Within r²SCAN+rVV10, AlPb (P4/mmm, #123) (remark: doubtful: the cell and its end members may not have kept one structure) is found to have an energy of mixing from Pb and Al in the Fm-3m structure of 352.6 meV/atom.